Formula & Space group & Functional & Hole effective mass (harmonic mean over directions) [m₀] \\
\hline
BeHgGe$_2$P$_4$ & I-4 & MS0 & 0.237 \\
CaMg$_2$Al$_2$N$_4$ & Cm & DFT-r2SCAN & 1.130 \\